First-principles data

Calculations on rhombohedral Pb<sub>3</sub>GeSe<sub>4</sub> (space group R-3m) with PET-OMAD-S (machine-learned potential) yield a formation energy of -0.44 eV per atom.